Within optB88-vdW, Ba$_2$SiGe$_3$ [No. 44] (remark: doubtful: it includes the strain energy of another functional's geometry) is found to have a mixing energy relative to BaGe$_2$ and BaSi$_2$ in the I41/amd structure of 5.697 meV per atom.